Computed values

Q: What does DFT (r2SCAN) give for a slab model of the (001) surface of NiSi (thickness ≈ 8 Å, Al substituted for the outermost Si)?
A: The vacuum work function is 4.02 eV.

Task: estimate the RPBE result for a Nb-on-Ta substitution (site 1 of 2) in TaSiC2 (space group #156) (1 out of 8).
Answer: average DOS within approximately ±0.4 eV of the Fermi level 0.254 states/eV per atom